bare CoSi2(111), ending in a Si-Co-Si trilayer, surface Co atom (bonded to 7 Si, and to Ga of the adsorbate; 0.5 Å below the adsorbate-free surface's top heavy atom) beside intact adsorbed GaCl3, coverage 0.91 per nm² by RPBE ΔSCF on r2SCAN+rVV10 geometries (remark: its lab check passed, but had no case like this; partly dissociated, with a bond stretched by over 18%; its calibration, in a metal, may not carry over; at best metastable, as a reacted form is lower) => core-level Co 2p3/2 binding energy (from the Fermi level, calibrated to one measured line) 778.70 eV